Simulation summary

Calculations on Se_Tl⁰ in rhombohedral LaTlSe2 (space group R-3m) (simulation box of 28 atoms) with r2SCAN meta-GGA yield an average outward displacement of the defect's nearest neighbors of 0.008 Å and a maximum host-atom displacement of 0.028 Å.
With r2SCAN+SOC, we obtain for V_Pt⁰ (site 1 of 2) in tetragonal Nb5Pt4Cu (space group P4/mmm) (simulation box of 40 atoms) a DOS near EF (about ±0.4 eV) of 0.732 states/eV per atom.
As measured, Pd (Fm-3m) has a work function of 5 eV (polycrystal, preferred literature value). Calculations on the (311) Pd surface (film thickness 8.2 Å) with r2SCAN+SOC yield an electron work function of 4.97 eV.
Calculations on the (100) beta-KBH4 surface (film thickness 9.3 Å) with HISS yield a calculated lowest direct band-gap energy E_dir of 7.096 eV.
With MS1, we obtain for a 2D sheet of RhPCl2 (remark: doubtful) an IP of 7.21 eV.
Calculations on V_Sn⁰ (site 1 of 2) in monoclinic MgSn4Te5 (space group C2/m) (supercell size: 30 atoms, reference: pure elements) with HSE06 hybrid DFT (remark: doubtful: it includes the strain energy of another functional's geometry) yield a defect formation enthalpy ΔHf of 0.81 eV.
With r2SCAN meta-GGA, we obtain for Al_Ge in hexagonal Hf5Ge3 (space group P6_3/mcm) (sublattice concentration 1/12) a substitution energy of 0.83 eV.
In the lab, AgGaO2 (R-3m) shows a band gap of 2.38 eV (α, delafossite). With DD-RSH-CAM, we obtain for α-AgGaO2 (space group R-3m) a calculated largest Eg near the Fermi energy of 2.559 eV and a calculated highest occupied to lowest unoccupied eigenvalue gap of 2.559 eV.
With HSEsol, we obtain for the (010) monoclinic SrScCuTe3 surface (space group P2_1/m) (film thickness 10.5 Å) an IP of 5.11 eV.
Calculations on a neutral Al vacancy (site 1 of 2) in In3AlN4 (space group Pm) (32-atom cell, from the pure elements) with r2SCAN meta-GGA yield a defect formation enthalpy ΔHf of 8.93 eV.
Calculations on the (100) orthorhombic TiMo surface (space group Pmmn) (film thickness 8.9 Å) with r2SCAN meta-GGA yield a surface energy σ of 2.40 J m-2.
With HSE06 hybrid DFT, we obtain for the (110) surface of Fe4ZnGa (space group C2/m) (7.0 Å film) a total magnetic moment per atom of 1.85 μB per atom.
Calculations on Zn_Co in full-Heusler MnCo2Ge (sublattice concentration 1/16) with r2SCAN+rVV10 yield a DOS near EF (about ±0.4 eV) of 0.323 states/eV per atom, a spin polarization near the Fermi level of 46.15 %, a total spin moment ms of the cell of 42.98 Bohr magnetons and a maximum spin magnetic moment on a single atom of 3.354 Bohr magnetons.
With HSE06 hybrid DFT, we obtain for trigonal ordered Cd0.5Hg0.5Se (space group P3m1) a calculated largest Eg near the Fermi energy of 0.522 eV and a calculated highest occupied to lowest unoccupied eigenvalue gap of 0.522 eV.
With r2SCAN meta-GGA, we obtain for the (001) surface of Ba2MnO4 (space group I4/mmm) (13.1 Å film) (remark: not the ground state) an electron work function of 2.87 eV.
With DFT (PBEsol), we obtain for the (100) tetragonal HoAu2 surface (space group I4/mmm) (film thickness 3.7 Å) a spin polarization near the Fermi level of -76.50 % and a maximum spin magnetic moment on a single atom of 3.482 Bohr magnetons.
With r2SCAN meta-GGA, we obtain for Al substituting for B in HfB2 (space group P-3m1) (1 in 36) a unit-cell edge length a of 3.162 Å, a lattice parameter c of 3.494 Å, an average distance from the dopant site to its 3 nearest neighbors of 1.997 Å and a relative change in volume per atom of 2.101 %.
With DFT-LDA, we obtain for the (110) cubic NiCuTe surface (space group F-43m) (film thickness 6.1 Å) an electron work function of 4.99 eV.
Calculations on W_Nb⁰ in cubic TiNbWAl (space group F-43m) (simulation box of 32 atoms) with TPSS yield a DOS near EF (about ±0.4 eV) of 0.762 states/eV per atom.
With PBEsol+DMFT, we obtain for v_V⁰ in trigonal TaVN (space group P3m1) (simulation box of 27 atoms) a largest paramagnetic-state d-shell local moment at long times of 0.221 Bohr magnetons and a maximum short-time (τ = 0) d-shell moment of 1.823 Bohr magnetons.
With DFT (PBEsol), we obtain for orthorhombic Zr2TiCo2Si3 (space group Cmc2_1) a DOS near EF (about ±0.4 eV) of 0.782 states/eV per atom and an enthalpy of mixing ΔH_mix from the Cmcm end members Zr3Co2Si3 and Ti3Co2Si3 of 11.96 meV per atom.
With DFT-LDA, we obtain for Zr_Ti⁰ in tetragonal ScZrTiAl (space group P4/nmm) (simulation box of 32 atoms) a DOS near EF (about ±0.4 eV) of 1.035 states/eV per atom.
Calculations on NaMg2InSe4 (space group I-42m) with BEEF-vdW (remark: doubtful: it includes the strain energy of another functional's geometry) yield a ΔEf of -1.04 eV per atom.
With HISS, we obtain for a neutral Ba interstitial in Ba2Pd3AgSb4 (space group P-4m2) (30-atom cell) a DOS near EF (about ±0.4 eV) of 0.351 states/eV per atom.
Calculations on the (11-20) rhombohedral Pb4SnS4Te surface (space group R3m) (film thickness 4.2 Å) with r2SCAN meta-GGA yield a CBM depth below vacuum of 3.09 eV.
Calculations on the (0001) surface of Mg4NiCu2 (space group R-3m) (21.0 Å film) with DFT (PBEsol) yield a DOS near EF (about ±0.2 eV) of 0.438 states/eV per atom.
Calculations on Si_Sn⁰ in hexagonal Nb4C2SiSn (space group P-6m2) (supercell size: 32 atoms, reference: pure elements) with DFT (PBEsol) yield a defect formation enthalpy ΔHf of 0.01 eV.
With r2SCAN meta-GGA, we obtain for monoclinic Rh2CoSe6 (space group C2/m) a volume per atom of 18.5 Å3/atom.
With r2SCAN meta-GGA, we obtain for Sc6As2S (space group C2/m) a volume per atom of 20.4 Å3/atom.
Calculations on Cu_Co⁰ (11-fold site) in trigonal Co2PtCu4Al3 (space group P3m1) (supercell size: 30 atoms, reference: pure elements) with TM (remark: doubtful: it includes the strain energy of another functional's geometry) yield a defect formation enthalpy ΔHf of -0.57 eV.
Calculations on rhombohedral V6GaN (space group R-3) with r2SCAN meta-GGA yield a DOS near EF (about ±0.4 eV) of 0.862 states/eV per atom.
With vdW-DF2, we obtain for a (010)-oriented surface of sanguite (KCuCl3) (film thickness 13.7 Å) (remark: not the ground state) an IP of 5.85 eV.